Task: estimate the DFT (r2SCAN) result for Ta8O13(SO4)8 (R-3, No. 148).
Answer: theoretical Eg (direct) 0.85 eV and bandgap calculated with spin–orbit coupling (SOC) 0.73 eV